formula	symmetry	system	functional	density of states within about 0.2 eV of the Fermi level [states/eV per atom]
Ni2Si2TiW (0 1 0)	P2_1/m	t_film = 9.0 Å	r2SCAN	0.646
TiRh4Al5	P4/mmm	(110) surface, 4.2 Å film	r2SCAN+SOC	0.671